At the r²SCAN level, C on O's site next to Y on Hf's site in monoclinic HfO2 (P21/c) (in its lowest form at each charge) (remark: the supercell may bias an open shell's anisotropy; not checked against measurements) shows a P_min (q = +2, E_F at VBM), lowest principal value of the elastic dipole tensor P_ij (P > 0 for expansion) of -1.2 eV, an intermediate principal component of the defect elastic dipole in charge state +2, Fermi energy at the valence-band maximum, positive for a defect that expands the host of 11.2 eV and a highest principal component of the elastic dipole tensor, P_max (charge state +2, Fermi level at the valence band maximum, positive for expansion of the host) of 12.9 eV.
According to r2SCAN+rVV10//rev-vdW-DF2, the reaction (MeCp)* → cyclo[C(CH2)CHCHCHCH]* + H* on Si-terminated ZrSi2(021) (axes c < a < b) (remark: the same calculation in rev-vdW-DF2 missed its lab check) has an E_a from the adsorbed reactant of 1.10 eV.
At the ωB97M-V/SMD//B3LYP-D4 with 12 explicit outer waters level, the aqueous half-reaction [Ce(C2H6O7P2)(H2O)7]²⁺ + e⁻ ⇌ [Ce(C2H6O7P2)(H2O)6]⁺ + H2O (ligand, in any protonation state: 1-hydroxyethane-1,1-diphosphonate) (remark: the method's mean absolute error on like measurements is 0.19 V) shows an E°_red (vs. SHE) of 1.96 V.
At the r2SCAN ΔSCF level, a Ga atom (neighbours O at 1.80, 1.84, 1.87 and 1.94 Å; nearest metal Ga at 2.80 Å; 3.7 Å from the defect) at interstitial H (charge +1; as a hydroxyl; nearest metals Ga at 2.5 Å, In at 2.7 Å, In at 2.8 Å, Ga at 3.1 Å and In at 3.1 Å) in amorphous In-Ga oxide (In:Ga = 2:1) (remark: not checked against measurements; a learned potential made the glass; includes a lasting rearrangement of the glass; without the cell's charged background, about 0.2 eV higher per unit of positive charge) shows a core-electron binding energy shift ΔCEBE of Ga 2p from the Ga mean in the defect-free film of 0.07 eV.
At the PBE0-D3(BJ)/SMD//B3LYP-D4 level, the aqueous cleavage of the Y-O bond of YF2(H2O)-OY(OH)2(H2O) (a cluster model of Y2O3) by HCl (3 further explicit waters, etchant at 1 mol/L, its parts already together, an alternative to the lowest path found, a path on which the metal first binds the new group) (remark: this method missed its lab check; the metal has fewer neighbors than in many solids, so may react far more easily than its film; the metal may hold too few waters; ωB97M-V's barriers on metals are below measured ones; forms with a further bridge, which can be much lower, were left out) shows a Gibbs free energy barrier at 25 °C (largest rise from the reactants or any preceding minimum) of 39.6 kJ mol⁻¹.
At the PBEsol ΔSCF on HSE06 geometries level, a Si atom (bonded to 3 Si at 2.35 to 2.39 Å; 2.1 Å from the defect's centre; 0.7 Å into the Si0.5Ge0.5 from the interface) at a Si vacancy (charge -1; spin moment 1 μB; 2.1 Å into the Si0.5Ge0.5 from the interface) in a stack of pseudomorphic Si0.5Ge0.5 on Si(001) (remark: atoms' shifts narrowly missed their lab check; one small model of the interface; the mean of any spin-split line; includes a move of the unpaired electrons, which photoemission may not show; the frozen core made Si's shifts 12% too large in test molecules) shows a Si 2p core-level shift relative to the mean binding energy inside defect-free Si₀.₅Ge₀.₅ of -0.74 eV.
At the DD-PBE0 on HSE06 geometries level, the Mn_Ga-S_N associate in wurtzite GaN (P6₃mc, no. 186) (charge +1, spin 2, about Cs symmetry, nucleus: Ga with 4 N at 1.94 to 1.98 Å, 3.13 Å from the atom with the most spin, mean of 2 alike) (remark: the sign means little, as η is near 1) shows a ⁶⁹Ga quadrupole coupling constant of 8.16 MHz.
At the DD-RSH-CAM level, Pb_Ga in zincblende GaP (remark: this method missed its lab check) shows an upper limit of the stable charge-state range of 1 e and a lowest charge state that is stable of -1 e.
At the r2SCAN with HSE06 band edges level, Rh on Hf's site in HfZrO4 (P-1) (an ordered alloy) (remark: a further charge may be stable) shows an upper limit of the stable charge-state range of 2 e and a lowest charge state that is stable of -5 e.
At the PBEsol ΔSCF on r2SCAN+rVV10 geometries level, a C atom (bonded to 2 H, N and C; C-N 1.47 Å, C-C 1.52 Å; one of 5 alike) of intact adsorbed Hf(NEt2)4 on uncovered (110) face of molybdenum (surface coverage 0.65 nm⁻²) (remark: its lab check passed, but had no case like this) shows a binding energy of the C 1s photoemission line (zero at the Fermi level, calibrated using one measured line) of 285.63 eV.
According to B2GP-PLYP-D3(BJ)//ωB97X-D3(BJ), the gas-phase dissociative ionization e⁻ + Ge(OH)(iPr-amd) → Ge(iPr-amd) + OH⁺ + 2 e⁻ (iPr-amd: N,N'-diisopropylacetamidinato) (remark: not checked against measurements) has a 0 K thermochemical threshold energy of 17.05 eV.
At the ωB97M-V//r2SCAN+rVV10 level, the reaction Li* + F* + CH3SH(g) → Li vacancy + Li(SCH3)(g) + HF(g) at a top Li atom (originally bonded to 5 F) on LiF(100) (1.18 nm² cell) (remark: r2SCAN+rVV10 missed its lab check on which materials etch) shows an overall energy of reaction per atom etched of 4.87 eV.
At the rev-vdW-DF2 level, the reaction Co(iPr-amd)2* → Co(iPr-amd)* + iPr-amd* on Co/Si-terminated CoSi2(110) (iPr-amd: N,N'-diisopropylacetamidinate) (remark: the surface itself rearranges; DFT didn't follow the whole path; further bonds break past the saddle) shows a d_TS(Co-N), breaking bond of 3.02 Å, a magnitude of the imaginary vibrational wavenumber at the saddle point, slab kept rigid of 8 cm-1, a net Bader charge of the adsorbate at the transition state of -0.81 e and a change in forward activation energy on including zero-point energy of -0.04 eV.
According to r2SCAN on HSE06 geometries, the Au_Si-In_Si associate in diamond cubic Si (Fd3̄m, no. 227) (charge 0, spin 1, about C3v symmetry, nucleus: Si with 4 Si at 2.35 to 2.36 Å, 5.93 Å from the atom with the most spin, mean of 6 alike) (remark: the ground state is unsure) has a Voronoi spin population of the atom of 0.030 electrons.
At the r2SCAN-D4//ωB97X-D3(BJ) level, the product complex of the gas-phase reaction Hf(N(CH3)2)3Cp + SiH(NH2)3 → HfH(N(CH3)2)3 + Si(NH2)3(cyclo[CHCHCHCHCH]) (singlet; second reactant: a molecular model of a hydride on nitride; surface modeled: silicon nitride) (remark: not checked against measurements) shows a ΔH(298 K) relative to separated reactants of 70.2 kJ mol⁻¹.
At the ωB97X-D3(BJ) level, the protonolysis reaction SiF₄(g) + CH₃SH(g) → SiF₃SCH₃(g) + HF(g) shows a ΔS‡(298 K, 1 bar) relative to separated reactants on the singlet surface of -149.4 J/(mol K) and a zero-point energy of the singlet transition state relative to the separated reactants of -2.3 kJ mol⁻¹.
At the r2SCAN on r2SCAN+rVV10 geometries level, a surface Ti atom (bonded to 5 N, and to Si of the adsorbate; 0.1 Å below the adsorbate-free surface's top heavy atom) beside intact adsorbed SiI4 on pristine TiN(100) (surface coverage 0.86 nm⁻²) (remark: partly dissociated, with a bond stretched by over 18%; at best metastable, as a reacted form is lower) shows a ground-state QTAIM charge of Ti of 1.77 e and a Bader charge of Ti with the core hole (hole charge included) of 1.40 e.
At the DD-RSH-CAM level, Au_In in cubic InAl₃As₄ (P4̄3m, no. 215) (ordered alloy) shows a lowest charge state that is stable of -2 e.
According to r²SCAN, an O atom (bonded to 2 Ga and 1 Zn; 2.84 Å from the defect) at an O vacancy with two H 3.4 and 5.8 Å away (charge +2; as one H on metal and a hydroxyl; the missing O was bonded to 2 Ga and 1 Zn; the metals nearest to the vacant site are Ga at 1.7 Å, Ga at 2.0 Å, Zn at 2.2 Å, Ga at 3.3 Å and Zn at 3.4 Å) in amorphous gallium zinc oxide with an atomic Ga:Zn ratio of 2:1 (remark: such values missed their lab check; a learned potential made the glass; includes a lasting rearrangement of the glass) has a nuclear quadrupole coupling constant C_Q of ¹⁷O of 5.90 MHz and a quadrupole asymmetry parameter η of 0.50.
At the LAK on r2SCAN geometries level, an O atom (bonded to 1 In and 2 Zn; 3.29 Å from the defect) at interstitial H (charge -1; as a hydroxyl; nearest metals Zn at 2.5 Å, Ga at 2.7 Å, Zn at 2.7 Å, In at 2.9 Å and In at 2.9 Å) in amorphous In-Ga-Zn oxide (In:Ga:Zn = 2:1:3) (remark: such values missed their lab check; a learned potential made the glass; it may ionize in a larger cell; metals trap two of the electrons, and in HSE06 such forms are almost never as stable as charge +1; includes a lasting rearrangement of the glass) shows a nuclear quadrupole coupling constant C_Q of ¹⁷O of 3.10 MHz.
At the DD-r2SCAN level, Zn on B's site in cubic BAs (F-43m) (in its lowest form at each charge) (remark: not checked against measurements) shows an isotropic elastic dipole in charge state -1 with the Fermi level at the VBM (positive for lattice expansion) of 12.9 eV.
According to r2SCAN on r2SCAN+rVV10 geometries, a surface Zr atom (bonded to 4 O, and to O of the adsorbate; 0.8 Å below the adsorbate-free surface's top heavy atom) beside reacted EtOH (split into C2H5O (on Zr) and H (on O)) on bare monoclinic ZrO2(001) (coverage 0.93 per nm²) (remark: the surface is metastable, as it has a lower form; other products may be lower) has a ground-state QTAIM charge of Zr of 2.57 e and a Bader charge of Zr with the core hole (hole charge included) of 2.62 e.
According to RPBE ΔSCF on r2SCAN+rVV10 geometries, a C atom (bonded to 3 H and Si) of intact adsorbed SiMe(NMe2)3 on bare Cu(111) (coverage 1.14 per nm²) (remark: not checked against measurements; the hole is probably overscreened in this small cell) has a core-level C 1s binding-energy shift (relative to C bonded to 3 H and Si in gaseous SiMe(NMe2)3, after adding the adsorbate-free surface's work function) of -0.14 eV.
According to r²SCAN, BAs (space group F-43m) doped with 5.7×10²⁰ cm⁻³ C occupying 1.56% of the B sublattice (neutral dopants in a periodic supercell, undoped r2SCAN lattice parameters, without SOC) (remark: not checked against measurements; its carriers are neither clearly free nor bound) has an E_V(doped) − E_V(undoped) with the host cores aligned of -0.033 eV, a remaining spectral weight at the top of the valence band of 99 %, a C-projected weight of the valence-band edge of 0.7 %, a shift of the conduction band minimum on doping, referenced to the host atomic cores of -0.077 eV, a conduction-band-edge spectral weight after doping of 92 % and a C share of the CB edge of 5.0 %.
According to HSE06, Inᵢ in zincblende InP (F4̄3m, no. 216) (N↑ − N↓ equivalent to 0 μB at q = +3 and 1 μB at q = +2) has a (+2/+3) triple donor level above the valence band of 0.62 eV and a (+2/+3) triple donor level below the conduction band of 0.73 eV.
At the harmonic transition-state theory on RPBE//rev-vdW-DF2 level, the reaction Ni(CH2CHCH2)(Cp)* → Ni(CH2CCH2)(Cp)* + H* on Si-terminated NiSi2(111) precovered with 5.2 H per nm² (supercell area of 1.15 nm²) (remark: the saddle is mainly another motion than the bond's breaking; may be too fast, as any rise to the separated fragments isn't counted) shows a log10 of the forward rate constant in s⁻¹ at 200 °C of 0.0, a log10 of the forward rate constant in s⁻¹ at 300 °C of 2.3, a log10 of the forward rate constant in s⁻¹ at 400 °C of 3.9 and a log10 of the reactive uptake coefficient at 300 °C, excluding site blocking by the layer of -15.2.
At the RPBE//rev-vdW-DF2 level, the reaction Al(EtCp)Cl2* → AlCl2* + (EtCp)* on Al/Co-terminated CoAl(110) (remark: an adsorbate's ring lies on the surface, and has nearly left its metal; the program warned about an electronic state) shows an E_a from the adsorbed reactant of 0.30 eV.
At the r²SCAN level, an O atom (bonded to 3 In; 3.81 Å from the defect) at interstitial H (charge -1; as H on metal; nearest metals In at 1.8 Å, In at 2.1 Å, Zn at 3.0 Å, In at 3.1 Å and In at 3.4 Å) in amorphous In-Ga-Zn oxide (In:Ga:Zn = 4:1:1) (remark: such values missed their lab check; a learned potential made the glass; usually not the lowest form at this charge) shows a nuclear quadrupole coupling constant C_Q of ¹⁷O of 3.41 MHz and a quadrupole asymmetry parameter η of 0.56.
At the ωB97M-V/SMD//B3LYP-D4 level, the aqueous oxidation of the Si-Si bond of Si(OH)-Si at a corner of a ten-atom cage cut from silicon and capped with H, as on a (111) face (a cluster model of silicon) by peracetic acid with HF (3 extra explicit H2O, preassociated etchant at 1 mol/L, multistep oxidation) (remark: this method missed its lab check) shows a free energy of the pre-reaction complex with respect to the isolated reactants at 25 °C of 15.4 kJ mol⁻¹, a free energy of TS1 with respect to the isolated reactants at 25 °C (Si–O formation with 2 H transfers) of 78.1 kJ mol⁻¹, a G(adduct intermediate) − G(separated reactants) at 25 °C of 67.2 kJ mol⁻¹, a Gibbs free energy of TS2 (Si–O bond formation, Si–Si and O–O bond cleavage) relative to the separated reactants at 25 °C of 88.1 kJ mol⁻¹ and a product-complex free energy at 25 °C, referenced to the free reactants of -486.4 kJ mol⁻¹.
At the PBEsol level, cleavage through a sheet of interstitial H in the (100) plane of Fe (Im-3m) (3.22 H per nm² or 1 per 4 primitive cells of the plane, neutral cell, cut between atomic planes 1.39 Å apart) (remark: not checked against measurements) shows an ideal work of separation to form two relaxed surfaces of 5.79 J/m^2.
According to harmonic transition-state theory on RPBE//rev-vdW-DF2, the reaction Ni(CH2CHCH2)(Cp)* → Ni(CH2CHCH)(Cp)* + H* on Ni/Si-terminated NiSi(111) precovered with 2.6 H per nm² (1.16 nm² cell) (remark: the surface itself rearranges; the layer rearranges into a higher form than its reference, and a lower one may exist; may be too fast, as any rise to the separated fragments isn't counted) has a log10 of the reactive uptake coefficient at 300 °C, excluding site blocking by the layer of -18.4.
According to harmonic transition-state theory on RPBE//rev-vdW-DF2, scission of surface-bound HCOOH into surface-bound HCO and OH on Ir(211) predosed with F to 12.8 atoms/nm² (supercell area of 1.09 nm²) (remark: the barrier may be too high, as the path starts above the reactants' lowest state; the layer rearranges into a higher form than its reference, and a lower one may exist) has a log10 of the forward rate constant in s⁻¹ at 200 °C of -15.5, a log10 of the forward rate constant in s⁻¹ at 300 °C of -10.7, a log10 of the forward rate constant in s⁻¹ at 400 °C of -7.3 and a log10 of the reactive uptake coefficient at 300 °C, excluding site blocking by the layer of -26.5.